First-principles data

crystal, symmetry, experiment, theory, remark, result
Pt₃Pd₃GeSi₂, Amm2, -, PET-MAD-S 1.6 (machine-learned potential), -, shear modulus (Hill average) 32.65 GPa; Young's modulus (Hill average) 90.28 GPa; Poisson's ratio (Hill average) 0.382
TiSnGe₄O₁₂, C2, -, SevenNet-l3i5 (machine-learned potential), -, shear modulus (Hill average) 43.69 GPa; Young's modulus (Hill average) 110.8 GPa; highest zone-centre vibration of the computed cell 905.9 cm⁻¹; energy of mixing from TiGe2O6 and SnGe2O6 in the C2/c structure 1.372 meV/atom; Poisson's ratio (Hill average) 0.268; longitudinal speed of sound in a polycrystal 5.612 km/s
AgLiSe, F-43m, -, PET-OMat-S (machine-learned potential), -, shear modulus (Hill average) 9.65 GPa; Young's modulus (Hill average) 27.13 GPa; elastic constant C11 57.83 GPa; elastic constant C12 42.88 GPa; elastic constant C44 11.45 GPa
ordered Cd₀.₂₅Hg₀.₂₅Zn₀.₅S, Pm, -, Stillinger-Weber (force field), -, shear modulus (Hill average) 33.07 GPa; Young's modulus (Hill average) 87.58 GPa
ordered BaI₁.₇₅Cl₀.₂₅, Pm, -, PET-OMAD-S (machine-learned potential), -, shear modulus (Hill average) 7.51 GPa; Young's modulus (Hill average) 20.11 GPa; highest zone-centre vibration of the computed cell 131.8 cm⁻¹; energy of mixing from BaCl2 and BaI2 in the Pnma structure -0.893 meV/atom; Poisson's ratio (Hill average) 0.338; longitudinal speed of sound in a polycrystal 2.425 km/s
Nb₂CO, R-3m, -, MACE-MPA-0 (machine-learned potential), -, shear modulus (Hill average) 44.73 GPa; Young's modulus (Hill average) 124.6 GPa; elastic constant C11 261.9 GPa; elastic constant C12 138.4 GPa; elastic constant C13 162.5 GPa; elastic constant C33 311.0 GPa
ordered CdTe₀.₂₅S₀.₇₅, P-43m, -, RPBE, -, shear modulus (Hill average) 13.31 GPa; Young's modulus (Hill average) 36.12 GPa; energy of mixing from CdTe and CdS in the F-43m structure 31.97 meV/atom; Poisson's ratio (Hill average) 0.357; longitudinal speed of sound in a polycrystal 3.563 km/s; transverse speed of sound in a polycrystal 1.682 km/s
Mo₄Re, C2/m, "Mo0.8Re0.2 (alloy, bcc, Im-3m): Debye temperature 420 K (calorimetric)", MACE-MPA-0 (machine-learned potential), -, shear modulus (Hill average) 112.7 GPa; Young's modulus (Hill average) 301.5 GPa; Poisson's ratio (Hill average) 0.338; longitudinal speed of sound in a polycrystal 6.134 km/s; transverse speed of sound in a polycrystal 3.038 km/s; elastic Debye temperature 407.2 K
YScInN₃, Amm2, -, PET-MAD-S 1.6 (machine-learned potential), -, shear modulus (Hill average) 60.68 GPa; Young's modulus (Hill average) 159.6 GPa; highest zone-centre vibration of the computed cell 584.5 cm⁻¹; energy of mixing from YSc2N3 and YIn2N3 in the Cmcm structure 0.921 meV/atom
ordered Mg₀.₄Hg₀.₂Zn₀.₄Te, R3m, -, PET-OMat-S (machine-learned potential), -, shear modulus (Hill average) 14.62 GPa; Young's modulus (Hill average) 38.67 GPa; elastic constant C11 58.38 GPa; elastic constant C12 25.73 GPa; elastic constant C13 22.83 GPa; elastic constant C33 67.19 GPa
Li2N2S3O3, C2, -, MACE-MPA-0 (machine-learned potential), -, shear modulus (Hill average) 11.42 GPa; Young's modulus (Hill average) 29.30 GPa; highest zone-centre vibration of the computed cell 1253 cm⁻¹; Poisson's ratio (Hill average) 0.282; longitudinal speed of sound in a polycrystal 4.150 km/s; transverse speed of sound in a polycrystal 2.285 km/s
SnSi₂Ge₃, P3m1, -, MACE-MPA-0 (machine-learned potential), -, shear modulus (Hill average) 31.80 GPa; Young's modulus (Hill average) 82.68 GPa; elastic constant C11 112.1 GPa; elastic constant C12 44.50 GPa; elastic constant C13 43.93 GPa; elastic constant C33 133.0 GPa
Zr₂TiN₃, Immm, -, MACE-MPA-0 (machine-learned potential), -, shear modulus (Hill average) 126.3 GPa; Young's modulus (Hill average) 323.5 GPa
CrFeN₂, P3m1, -, SevenNet-0 (machine-learned potential), doubtful: it relaxed to a cell whose proportions differ from the given one's by over 8%, shear modulus (Hill average) 18.89 GPa; Young's modulus (Hill average) 54.07 GPa; elastic constant C11 160.3 GPa; elastic constant C12 119.9 GPa; elastic constant C13 117.6 GPa; elastic constant C33 154.9 GPa
ordered Co₂Hf₀.₅Zr₀.₅Si₂, Cmmm, -, MACE-MPA-0 (machine-learned potential), -, shear modulus (Hill average) 100.9 GPa; Young's modulus (Hill average) 257.1 GPa; Poisson's ratio (Hill average) 0.273; longitudinal speed of sound in a polycrystal 6.534 km/s; transverse speed of sound in a polycrystal 3.649 km/s; elastic Debye temperature 507.5 K
BaSrRuO₄, I4mm, -, MACE-MPA-0 (machine-learned potential), -, shear modulus (Hill average) 40.51 GPa; Young's modulus (Hill average) 107.5 GPa; elastic constant C11 145.2 GPa; elastic constant C12 78.59 GPa; elastic constant C13 77.89 GPa; elastic constant C33 172.5 GPa
Sc7InN8, C2/m, -, DFT (PBE), -, shear modulus (Hill average) 140.2 GPa; Young's modulus (Hill average) 338.7 GPa
SiGe5N8, I-4, -, DFT (PBEsol), -, shear modulus (Hill average) 107.5 GPa; Young's modulus (Hill average) 274.5 GPa; highest zone-centre vibration of the computed cell 865.3 cm⁻¹; energy of mixing from Si3N4 and Ge3N4 in the I-43d structure 2.824 meV/atom; Poisson's ratio (Hill average) 0.277; Vickers hardness (empirical estimate) 16.23 GPa
ordered InAs₀.₂₅P₀.₅Sb₀.₂₅, I-42m, -, MACE-MPA-0 (machine-learned potential), -, shear modulus (Hill average) 21.49 GPa; Young's modulus (Hill average) 56.98 GPa; elastic constant C11 72.94 GPa; elastic constant C12 46.68 GPa; elastic constant C13 45.36 GPa; elastic constant C33 69.92 GPa
PdPt2Ni3Ge2Si, Pm, -, PET-OMat-S (machine-learned potential), -, shear modulus (Hill average) 42.67 GPa; Young's modulus (Hill average) 118.2 GPa; highest zone-centre vibration of the computed cell 413.0 cm⁻¹; energy of mixing from Pt3Ni3Ge2Si and Pd3Ni3Ge2Si in the Pm structure -12.50 meV/atom; Poisson's ratio (Hill average) 0.385; longitudinal speed of sound in a polycrystal 4.486 km/s
Co₂Ag, I4/mmm, -, PET-OMat-S (machine-learned potential), -, shear modulus (Hill average) 53.60 GPa; Young's modulus (Hill average) 141.5 GPa; elastic constant C11 205.4 GPa; elastic constant C12 76.90 GPa; elastic constant C13 111.2 GPa; elastic constant C33 166.7 GPa
ordered Al₀.₂₅In₀.₂₅Ga₀.₅P₀.₇₅As₀.₂₅, Pm, -, PET-OMat-S (machine-learned potential), -, shear modulus (Hill average) 38.98 GPa; Young's modulus (Hill average) 98.15 GPa; energy of mixing from In2Ga2P3As and Al2Ga2P3As in the Amm2 structure 11.85 meV/atom; Poisson's ratio (Hill average) 0.259; Vickers hardness (empirical estimate) 5.886 GPa; longitudinal speed of sound in a polycrystal 5.426 km/s
CdInAlO₄, R3m, -, MACE-MPA-0 (machine-learned potential), -, shear modulus (Hill average) 42.10 GPa; Young's modulus (Hill average) 115.1 GPa; elastic constant C11 198.5 GPa; elastic constant C12 103.5 GPa; elastic constant C13 107.9 GPa; elastic constant C33 273.1 GPa
Sn2Si3CGe4, Imm2, -, PET-OMAD-S (machine-learned potential), -, shear modulus (Hill average) 36.08 GPa; Young's modulus (Hill average) 93.61 GPa; Poisson's ratio (Hill average) 0.297; Vickers hardness (empirical estimate) 5.448 GPa